{"compound": "BaCuScSe3", "space_group": "Cmcm", "method": "HSE06+SOC", "ni(900 K) [cm^-3]": 1.1e+16}
{"compound": "SrZnSi", "space_group": "P6_3/mmc", "method": "r²SCAN+SOC", "remark": "The undoped crystal's own electrons and holes change the coefficient by 10 μV/K or more up to 10²⁰ per cm³ at 300 K, up to 10²⁰ at 600 K and up to 10²¹ at 900 K, and the second set's often at heavier doping and lower temperature too. Those values, of which some even have their sign reversed, hang on the overlap, and on giving electrons and holes the same relaxation time. r2SCAN can close a real gap. HSE06 gives these bands no gap", "ni(300 K) [cm^-3]": 4.6e+20, "ni(600 K) [cm^-3]": 5e+20, "ni(900 K) [cm^-3]": 5.8e+20}
{"compound": "Cd2ZnTe2Se", "space_group": "Cmc2_1", "method": "r²SCAN+SOC", "ni(600 K) [cm^-3]": 1.3e+14, "ni(900 K) [cm^-3]": 1.2e+16}
{"compound": "Cu3PSe2S2", "space_group": "Pmn21", "method": "r²SCAN+SOC", "remark": "The undoped crystal's own electrons and holes change the coefficient by 10 μV/K or more up to 10¹⁹ per cm³ at 900 K, and the second set's often at heavier doping and lower temperature too. Those values hang on the gap, and on giving electrons and holes the same relaxation time. r2SCAN usually makes a gap too narrow. HSE06 gives these bands a gap of 1.56 eV", "ni(600 K) [cm^-3]": 3.9e+16, "ni(900 K) [cm^-3]": 1.4e+18}
{"compound": "InSb2S4F", "space_group": "C2/m", "method": "HSE06+SOC", "ni(900 K) [cm^-3]": 1.3e+15}
{"compound": "ordered Hg0.4Cd0.6Se0.2S0.8", "space_group": "I-4m2", "method": "HSE06+SOC", "ni(600 K) [cm^-3]": 1.3e+15, "ni(900 K) [cm^-3]": 6.4e+16}
{"compound": "AuSn2As3", "space_group": "Cc", "method": "HSE06+SOC", "ni(300 K) [cm^-3]": 2.6e+19, "ni(600 K) [cm^-3]": 4.7e+19, "ni(900 K) [cm^-3]": 7.8e+19}
{"compound": "Sr2VN3", "space_group": "Cmce", "method": "r²SCAN+SOC", "ni(900 K) [cm^-3]": 2.8e+15}